- Hf3NbC4 (Pm-3m): DFT-LDA (remark: doubtful) total density of states (TDOS) at E_F 0.199 states/eV per atom
- Cu2NCl (P3m1): GGA-PBE net magnetic moment μ 0.15 μ_B/atom